Simulation summary

At the SevenNet-0 (machine-learned potential) level, Ag substituting for Mn in Cu3Au-type MnPt$_{3}$ (1 out of 8) shows a substitution energy of 1.22 eV.

At the DFT-r2SCAN level, Al substituting for Zn (next to 1 S and 3 Se) in Zn2SSe in P3m1 (1 in 18) (remark: doubtful) shows a substitution energy of 1.25 eV.